Calculated properties

a shorted capacitor of wurtzite Al0.67Sc0.33N (0001) between Ti-ended TiN(111) electrodes, 8 cation planes thick, ordered alloy with zigzag chains of the rarer cation, rock-salt TiN strained to fit the film, abrupt single-domain model, with 1 N added for each outermost cation at its top interface, polarized away from the top interface / PBEsol on r²SCAN+rVV10 geometries (remark: not checked against measurements; the electrode is strained by up to 5.6%; an electrode reconstructed) / shift of the top interface's electron barrier from the stoichiometric interface's 1.23 eV
short-circuited thin-film capacitor of (001)-oriented P4mm BaTiO3 contacted by the RuO2 planes of two SrRuO3(001) electrodes, 17 cation planes thick, ending in BaO, cubic perovskite SrRuO3 strained to fit the film, abrupt single-domain model, with Sr in place of all the outermost cations at its top interface, polarized toward the top interface / PBEsol on r²SCAN+rVV10 geometries (remark: not checked against measurements; sensitive to spin; a band edge may be pinned at the Fermi level; sensitive to spin in the reference capacitor) / shift of the top interface's electron barrier from the stoichiometric interface's 0.03 eV
MFM capacitor at 0 V (ferroelectric: tetragonal P4mm PbTiO3 (001), both electrodes: Pt (001)), 17 cation planes thick, ending in PbO, fcc Pt strained to fit the film, abrupt single-domain model, with Ca in place of all the outermost cations at its top interface, polarized toward the top interface / TASK on r²SCAN+rVV10 geometries (remark: not checked against measurements; carriers spilled into the film in r2SCAN+rVV10, so barriers and fields reflect a pinned band edge, not the interface) / shift of the top interface's electron barrier from the stoichiometric interface's -1.46 eV
short-circuited thin-film capacitor of (001)-oriented P4mm PbTiO3 contacted by the RuO2 planes of two SrRuO3(001) electrodes, 17 cation planes thick, ending in PbO, cubic perovskite SrRuO3 strained to fit the film, abrupt single-domain model, with Ba in place of all the outermost cations at its top interface, polarized toward the top interface / PBEsol on r²SCAN+rVV10 geometries (remark: not checked against measurements; carriers spilled into the film in r2SCAN+rVV10, so barriers and fields reflect a pinned band edge, not the interface; a band edge is near the Fermi level in r2SCAN+rVV10, so carriers may spill into the film in the reference capacitor) / shift of the top interface's electron barrier from the stoichiometric interface's -0.15 eV
a shorted capacitor of polar (Pca21) Hf0.5Zr0.5O2 (001) between W(110) electrodes, 8 cation planes thick, ordered alloy, bcc W strained to fit the film, abrupt single-domain model, polarization counted from cubic fluorite, with 1/6 O added for each outermost cation at its top interface, polarized away from the top interface / TASK on r²SCAN+rVV10 geometries (remark: not checked against measurements) / shift of the top interface's electron barrier from the stoichiometric interface's 0.00 eV
MFM capacitor at V = 0 (film: Pca21 Hf0.5Zr0.5O2 (001), both electrodes: TiN (111) with Ti termination), 8 cation planes thick, ordered alloy, rock-salt TiN strained to fit the film, abrupt single-domain model, polarization counted from cubic fluorite, with 1/2 F added for each outermost cation at its top interface, polarized toward the top interface / PBEsol on r²SCAN+rVV10 geometries (remark: not checked against measurements; sensitive to spin; the reference film became distorted at an interface) / shift of the top interface's electron barrier from the stoichiometric interface's 0.20 eV
shorted FeCAP made of (001)-oriented Pca21 Hf0.5Zr0.5O2 and Mo(110) electrodes, 8 cation planes thick, ordered alloy, bcc Mo strained to fit the film, abrupt single-domain model, polarization counted from cubic fluorite, with 1/2 O removed for each outermost cation at its top interface, polarized toward the top interface / TASK on r²SCAN+rVV10 geometries (remark: not checked against measurements) / shift of the top interface's electron barrier from the stoichiometric interface's -0.50 eV
wurtzite Al0.67Sc0.33N(0001) film sandwiched between two Pt(111) electrodes under short-circuit boundary conditions, 8 cation planes thick, ordered alloy with zigzag chains of the rarer cation, fcc Pt strained to fit the film, abrupt single-domain model, with Si in place of all the outermost cations at its top interface, polarized toward the top interface / r²SCAN+rVV10 (remark: not checked against measurements; an electrode reconstructed) / shift of the top interface's electron barrier from the stoichiometric interface's 0.22 eV
a shorted capacitor of wurtzite Al0.67Sc0.33N (0001) between Al(111) electrodes, 8 cation planes thick, ordered alloy with zigzag chains of the rarer cation, fcc Al strained to fit the film, abrupt single-domain model, with 1 N removed and 1 O added for each outermost cation at its top interface, polarized toward the top interface / LDA on r²SCAN+rVV10 geometries (remark: not checked against measurements; an electrode reconstructed; carriers spilled into the film in r2SCAN+rVV10, so barriers and fields reflect a pinned band edge, not the interface; an electrode reconstructed in the reference capacitor) / shift of the top interface's electron barrier from the stoichiometric interface's -1.28 eV
shorted FeCAP made of (111)-oriented Pca21 Hf0.5Zr0.5O2 and Ru(0001) electrodes, 6 cation planes thick, ordered alloy, hcp Ru strained to fit the film, abrupt single-domain model, polarization counted from cubic fluorite, with 1 O added for each outermost cation at its top interface, polarized away from the top interface / RPBE on r²SCAN+rVV10 geometries (remark: not checked against measurements) / shift of the top interface's electron barrier from the stoichiometric interface's 0.72 eV